Simulation summary

* ordered WS1.5Te0.5 (Pmc21), freestanding sheet, number of layers: 1: r2SCAN+D3(BJ) (remark: doubtful) hole conductivity effective mass (directional harmonic mean) 2.833 m_e
* Li18SbAs5 (P-62m): PBEsol hole conductivity effective mass (directional harmonic mean) 0.461 m_e, formation energy referenced to the P63/mmc phases of Li3Sb and Li3As 6.124 meV per atom
* SrPbHfTiO6 (Pmmm): WC hole conductivity effective mass (directional harmonic mean) 0.489 m_e
* ordered Ba0.5Ca0.5Zr0.5Ti0.5O3 (F-43m): r2SCAN (remark: doubtful) hole conductivity effective mass (directional harmonic mean) 1.245 m_e